PBEsol predicts that Ga diffusion in bulk hcp Ru (remark: the same calculation in r2SCAN missed its lab check) has an energy of Ga in the substitutional position above its ground-state configuration there of 0.00 eV and an E(Ga_Ru + V_Ru pair) − E(most stable Ga state there) of 2.69 eV. RPBE predicts that Ga lattice diffusion in face-centred cubic Ir (remark: the same calculation in r2SCAN missed its lab check) has an energy of Ga in the substitutional position above its ground-state configuration there of 0.00 eV and an E(Ga_Ir + V_Ir pair) − E(most stable Ga state there) of 1.43 eV. RPBE predicts that diffusive transport of gallium in the bulk of copper (remark: the same calculation in r2SCAN missed its lab check) has an energy of Ga in the substitutional position above its ground-state configuration there of 0.00 eV and an E(Ga_Cu + V_Cu pair) − E(most stable Ga state there) of 0.90 eV.